DFT (r2SCAN) gives a substitutional Al impurity at the Zr site adjacent to a substitutional F impurity at the O site (AlZr–FO) in ordered Hf0.5Zr0.5O2 (Pc) (ordered alloy, lowest-energy configuration for each charge state) (remark: the supercell may bias an open shell's anisotropy; not checked against measurements) a P_min (q = -1, EF at VBM), lowest principal value of the elastic dipole tensor Pij (P > 0 for expansion) of -5.3 eV, a middle of the three eigenvalues of the elastic dipole P, charge state q = -1, Fermi level pinned at the VBM, P > 0 for expansion of -0.2 eV and a largest principal elastic dipole component, q = -1, Fermi level referenced to and set at the VBM (positive sign for lattice dilation) of 4.7 eV.
hybrid DFT (HSE06) predicts that substitutional Al adjacent to substitutional S (AlGe–SGe) in alpha-germanium (energetically preferred configuration in each charge state) has a lowest principal value of the force dipole tensor at defect charge q = 0 (positive when it dilates the crystal) of -1.9 eV, an intermediate principal elastic dipole component, charge 0 (sign convention: positive = expansive) of 4.1 eV and a largest principal value of the elastic dipole tensor in charge state 0 (positive for lattice expansion) of 4.1 eV.
DFT (r2SCAN) gives a substitutional Te impurity at the O site (TeO) in alpha-aluminum oxide (R-3c) (energetically preferred configuration in each charge state) (remark: not checked against measurements) a lowest principal value of the force dipole tensor at defect charge q = 0 (positive when it dilates the crystal) of 33.4 eV, an intermediate principal elastic dipole component, charge 0 (sign convention: positive = expansive) of 46.9 eV and a largest principal value of the elastic dipole tensor in charge state 0 (positive for lattice expansion) of 57.2 eV.
DFT (r2SCAN) gives a substitutional Sc impurity at the Hf site adjacent to a substitutional Ta impurity at the Hf site (ScHf–TaHf) in monoclinic hafnia (P21/c) (energetically preferred configuration in each charge state) (remark: not checked against measurements) a lowest principal value of the force dipole tensor at defect charge q = 0 (positive when it dilates the crystal) of -6.3 eV, an intermediate principal elastic dipole component, charge 0 (sign convention: positive = expansive) of -4.4 eV and a largest principal value of the elastic dipole tensor in charge state 0 (positive for lattice expansion) of -4.0 eV.
hybrid DFT (HSE06) gives a substitutional Ca impurity at the Al site adjacent to a substitutional Zn impurity at the Al site (CaAl–ZnAl) in w-aluminum nitride (energetically preferred configuration in each charge state) (remark: not checked against measurements) a lowest principal value of the force dipole tensor at defect charge q = 0 (positive when it dilates the crystal) of 16.0 eV, an intermediate principal elastic dipole component, charge 0 (sign convention: positive = expansive) of 23.3 eV and a largest principal value of the elastic dipole tensor in charge state 0 (positive for lattice expansion) of 23.7 eV.
DFT (r2SCAN) predicts that a substitutional F impurity at the O site adjacent to a substitutional Y impurity at the La site (FO–YLa) in A-lanthana (energetically preferred configuration in each charge state) (remark: not checked against measurements) has a P_min (q = +1, EF at VBM), lowest principal value of the elastic dipole tensor Pij (P > 0 for expansion) of -4.7 eV, a middle of the three eigenvalues of the elastic dipole P, charge state q = +1, Fermi level pinned at the VBM, P > 0 for expansion of -4.0 eV and a largest principal elastic dipole component, q = +1, Fermi level referenced to and set at the VBM (positive sign for lattice dilation) of -2.2 eV.
DFT-PBEsol predicts that a Fe interstitial (Fe_i) in quartz-type germania (in the lowest-lying minimum on its diffusion path) (remark: the supercell may bias an open shell's anisotropy; not checked against measurements) has a P_min (q = +3, EF at VBM), lowest principal value of the elastic dipole tensor Pij (P > 0 for expansion) of -3.6 eV, a middle of the three eigenvalues of the elastic dipole P, charge state q = +3, Fermi level pinned at the VBM, P > 0 for expansion of -0.2 eV and a largest principal elastic dipole component, q = +3, Fermi level referenced to and set at the VBM (positive sign for lattice dilation) of 2.2 eV.
DD-r2SCAN predicts that a substitutional B impurity at the Si site adjacent to a substitutional Be impurity at the Si site (BSi–BeSi) in 4H-silicon carbide (P63mc) (energetically preferred configuration in each charge state) (remark: not checked against measurements) has a lowest principal value of the force dipole tensor at defect charge q = 0 (positive when it dilates the crystal) of -14.9 eV, an intermediate principal elastic dipole component, charge 0 (sign convention: positive = expansive) of -7.4 eV and a largest principal value of the elastic dipole tensor in charge state 0 (positive for lattice expansion) of -2.1 eV.
DFT-PBEsol predicts that In on Ta's site next to a vacancy of Ta in rock-salt TaC (Fm-3m) (in the lowest form on its migration path) (remark: a rival form or path lies close; not checked against measurements) has a lowest principal value of the force dipole tensor (positive when it dilates the crystal) of 1.1 eV, a middle principal value of the elastic dipole tensor Pij (positive = expands the crystal) of 3.7 eV and a highest principal component of the elastic dipole tensor, P_max (positive for expansion of the host) of 3.7 eV.
DD-r2SCAN gives substitutional Pt adjacent to substitutional Sb (PtSi–SbSi) in silicon-I (energetically preferred configuration in each charge state) (remark: the spin is unsure) a lowest principal value of the force dipole tensor at defect charge q = 0 (positive when it dilates the crystal) of -1.5 eV, an intermediate principal elastic dipole component, charge 0 (sign convention: positive = expansive) of 6.1 eV and a largest principal value of the elastic dipole tensor in charge state 0 (positive for lattice expansion) of 14.8 eV.
DFT (r2SCAN) gives a substitutional Hf impurity at the Ga site adjacent to a vacancy on the Ga sublattice (HfGa–VGa) in ZB gallium arsenide (in the lowest-lying minimum on its diffusion path) (remark: a rival form or path lies close; this method missed its lab check) a P_min (q = -2, EF at VBM), lowest principal value of the elastic dipole tensor Pij (P > 0 for expansion) of -2.9 eV, a middle of the three eigenvalues of the elastic dipole P, charge state q = -2, Fermi level pinned at the VBM, P > 0 for expansion of -0.9 eV and a largest principal elastic dipole component, q = -2, Fermi level referenced to and set at the VBM (positive sign for lattice dilation) of -0.5 eV.
DFT-PBEsol predicts that an As interstitial (As_i) in rhombohedral LAO (in the lowest-lying minimum on its diffusion path) (remark: rough, as the host's stress is far from linear; depends on the cell's size; a rival form or path lies close; not checked against measurements) has a P_min (q = -1, EF at VBM), lowest principal value of the elastic dipole tensor Pij (P > 0 for expansion) of 33.4 eV, a middle of the three eigenvalues of the elastic dipole P, charge state q = -1, Fermi level pinned at the VBM, P > 0 for expansion of 36.9 eV and a largest principal elastic dipole component, q = -1, Fermi level referenced to and set at the VBM (positive sign for lattice dilation) of 50.3 eV.
DFT (r2SCAN) gives a substitutional Be impurity at the Ga site adjacent to a F interstitial (Be_Ga–F_i) in wurtzite gallium nitride (P63mc) (energetically preferred configuration in each charge state) (remark: the pair may not be bound; not checked against measurements) a P_min (q = -2, EF at VBM), lowest principal value of the elastic dipole tensor Pij (P > 0 for expansion) of -0.7 eV, a middle of the three eigenvalues of the elastic dipole P, charge state q = -2, Fermi level pinned at the VBM, P > 0 for expansion of 1.4 eV and a largest principal elastic dipole component, q = -2, Fermi level referenced to and set at the VBM (positive sign for lattice dilation) of 19.6 eV.
hybrid DFT (HSE06) gives a substitutional Ge impurity at the Si site adjacent to a native O interstitial (Ge_Si–O_i) in alpha-quartz silica (energetically preferred configuration in each charge state) (remark: not checked against measurements) a lowest principal value of the force dipole tensor at defect charge q = 0 (positive when it dilates the crystal) of -1.2 eV, an intermediate principal elastic dipole component, charge 0 (sign convention: positive = expansive) of 1.6 eV and a largest principal value of the elastic dipole tensor in charge state 0 (positive for lattice expansion) of 10.4 eV.
DD-r2SCAN predicts that a substitutional F impurity at the O site adjacent to a vacancy on the O sublattice (FO–VO) in zircon-type ZrSiO4 (energetically preferred configuration in each charge state) (remark: not checked against measurements) has a P_min (q = +1, EF at VBM), lowest principal value of the elastic dipole tensor Pij (P > 0 for expansion) of -8.6 eV, a middle of the three eigenvalues of the elastic dipole P, charge state q = +1, Fermi level pinned at the VBM, P > 0 for expansion of -3.9 eV and a largest principal elastic dipole component, q = +1, Fermi level referenced to and set at the VBM (positive sign for lattice dilation) of 0.0 eV.
DD-r2SCAN predicts that a substitutional N impurity at the O site adjacent to a substitutional N impurity at the O site (NO–NO) in zircon-type hafnium silicate (energetically preferred configuration in each charge state) (remark: not checked against measurements) has a lowest principal value of the force dipole tensor at defect charge q = 0 (positive when it dilates the crystal) of -5.5 eV, an intermediate principal elastic dipole component, charge 0 (sign convention: positive = expansive) of 5.0 eV and a largest principal value of the elastic dipole tensor in charge state 0 (positive for lattice expansion) of 10.3 eV.
DD-r2SCAN predicts that a substitutional Mg impurity at the In site adjacent to a vacancy on the In sublattice (MgIn–VIn) in cubic indium(III) oxide (energetically preferred configuration in each charge state) (remark: the pair may not be bound; the supercell may bias an open shell's anisotropy; not checked against measurements) has a P_min (q = -3, EF at VBM), lowest principal value of the elastic dipole tensor Pij (P > 0 for expansion) of 3.4 eV, a middle of the three eigenvalues of the elastic dipole P, charge state q = -3, Fermi level pinned at the VBM, P > 0 for expansion of 4.2 eV and a largest principal elastic dipole component, q = -3, Fermi level referenced to and set at the VBM (positive sign for lattice dilation) of 9.6 eV.
DD-r2SCAN predicts that Ga on Zr's site next to Ga on Zr's site in monoclinic ZrO2 (P21/c) (in its lowest form at each charge) (remark: not checked against measurements) has a lowest principal value of the force dipole tensor at defect charge q = 0 (positive when it dilates the crystal) of -9.9 eV, an intermediate principal elastic dipole component, charge 0 (sign convention: positive = expansive) of -7.4 eV and a largest principal value of the elastic dipole tensor in charge state 0 (positive for lattice expansion) of 3.8 eV.
DFT (r2SCAN) gives a substitutional Fe impurity at the Ga site adjacent to a substitutional Zn impurity at the Ga site (FeGa–ZnGa) in beta-gallium(III) oxide (C2/m) (energetically preferred configuration in each charge state) (remark: the supercell may bias an open shell's anisotropy; not checked against measurements) a lowest principal value of the force dipole tensor at defect charge q = 0 (positive when it dilates the crystal) of -1.1 eV, an intermediate principal elastic dipole component, charge 0 (sign convention: positive = expansive) of 1.8 eV and a largest principal value of the elastic dipole tensor in charge state 0 (positive for lattice expansion) of 3.8 eV.
DFT-PBEsol gives a S interstitial (S_i) in anatase titanium dioxide (I41/amd) (in the lowest-lying minimum on its diffusion path) (remark: not checked against measurements) a P_min (q = +2, EF at VBM), lowest principal value of the elastic dipole tensor Pij (P > 0 for expansion) of 9.7 eV, a middle of the three eigenvalues of the elastic dipole P, charge state q = +2, Fermi level pinned at the VBM, P > 0 for expansion of 17.8 eV and a largest principal elastic dipole component, q = +2, Fermi level referenced to and set at the VBM (positive sign for lattice dilation) of 20.5 eV.
DD-r2SCAN predicts that Ti on B's site in cubic BAs (F-43m) (in its lowest form at each charge) (remark: not checked against measurements) has a lowest principal value of the force dipole tensor at defect charge q = 0 (positive when it dilates the crystal) of 17.6 eV, an intermediate principal elastic dipole component, charge 0 (sign convention: positive = expansive) of 17.6 eV and a largest principal value of the elastic dipole tensor in charge state 0 (positive for lattice expansion) of 21.6 eV.
RPBE predicts that Ge on Pt's site next to a vacancy of Pt in Pt (Fm-3m) (in the lowest form on its migration path) (remark: the same calculation in PBEsol missed its lab check) has a lowest principal value of the force dipole tensor (positive when it dilates the crystal) of -11.3 eV, a middle principal value of the elastic dipole tensor Pij (positive = expands the crystal) of -10.7 eV and a highest principal component of the elastic dipole tensor, P_max (positive for expansion of the host) of -9.1 eV.
hybrid DFT (HSE06) gives a substitutional Na impurity at the Ca site adjacent to a vacancy on the F sublattice (NaCa–VF) in fluorite calcium fluoride (energetically preferred configuration in each charge state) (remark: the supercell may bias an open shell's anisotropy; not checked against measurements) a P_min (q = +1, EF at VBM), lowest principal value of the elastic dipole tensor Pij (P > 0 for expansion) of -1.9 eV, a middle of the three eigenvalues of the elastic dipole P, charge state q = +1, Fermi level pinned at the VBM, P > 0 for expansion of 2.2 eV and a largest principal elastic dipole component, q = +1, Fermi level referenced to and set at the VBM (positive sign for lattice dilation) of 2.7 eV.
DD-r2SCAN predicts that Ge on C's site next to interstitial C in C (Fd-3m) (in its lowest form at each charge) has a P_min (q = -1, EF at VBM), lowest principal value of the elastic dipole tensor Pij (P > 0 for expansion) of 37.9 eV, a middle of the three eigenvalues of the elastic dipole P, charge state q = -1, Fermi level pinned at the VBM, P > 0 for expansion of 49.6 eV and a largest principal elastic dipole component, q = -1, Fermi level referenced to and set at the VBM (positive sign for lattice dilation) of 99.6 eV.
hybrid DFT (HSE06) predicts that a substitutional Ni impurity at the In site (NiIn) in cubic indium phosphide (F-43m) (energetically preferred configuration in each charge state) has a P_min (q = -1, EF at VBM), lowest principal value of the elastic dipole tensor Pij (P > 0 for expansion) of -7.9 eV, a middle of the three eigenvalues of the elastic dipole P, charge state q = -1, Fermi level pinned at the VBM, P > 0 for expansion of -7.9 eV and a largest principal elastic dipole component, q = -1, Fermi level referenced to and set at the VBM (positive sign for lattice dilation) of -4.3 eV.
DD-r2SCAN gives a substitutional Mg impurity at the Ga site adjacent to a vacancy on the Ga sublattice (MgGa–VGa) in zinc-blende gallium phosphide (F-43m) (energetically preferred configuration in each charge state) (remark: the pair may not be bound; not checked against measurements) a P_min (q = -3, EF at VBM), lowest principal value of the elastic dipole tensor Pij (P > 0 for expansion) of -10.3 eV, a middle of the three eigenvalues of the elastic dipole P, charge state q = -3, Fermi level pinned at the VBM, P > 0 for expansion of 0.4 eV and a largest principal elastic dipole component, q = -3, Fermi level referenced to and set at the VBM (positive sign for lattice dilation) of 0.7 eV.
DD-r2SCAN predicts that a substitutional C impurity at the Si site adjacent to a substitutional C impurity at the Si site (CSi–CSi) in β-silicon nitride (energetically preferred configuration in each charge state) (remark: the supercell may bias an open shell's anisotropy; not checked against measurements) has a P_min (q = +1, EF at VBM), lowest principal value of the elastic dipole tensor Pij (P > 0 for expansion) of -41.1 eV, a middle of the three eigenvalues of the elastic dipole P, charge state q = +1, Fermi level pinned at the VBM, P > 0 for expansion of -27.4 eV and a largest principal elastic dipole component, q = +1, Fermi level referenced to and set at the VBM (positive sign for lattice dilation) of -9.0 eV.